Simulation summary

At the r²SCAN+U level, Li3Fe2PdF12 (P21/c, monoclinic) shows a calculated band gap of 1.22 eV.

At the DFT-HSE06 level, SrY2TiO6 (P21, monoclinic) shows a calculated band gap of 5.02 eV.

According to PBE+U, MnV2O5 (Cc, monoclinic) has a calculated band gap of 1.33 eV.

According to DFT-PBE, SrSiF6 (I4/m, tetragonal) has a calculated band gap of 7.07 eV.

At the DFT-HSE06 level, KBF4 (P-43m, cubic) shows a calculated band gap of 9.49 eV.

According to DFT-PBE, Li7Si2 (C2/m) has a calculated band gap of 0.00 eV.

At the DFT-r2SCAN level, Y2Ni2BiSb (Cm) shows a calculated band gap of 0.35 eV.

At the DD-r²SCANH with spin-orbit coupling level, Li2AuF5 (I4/mcm, tetragonal) shows a calculated band gap of 6.75 eV.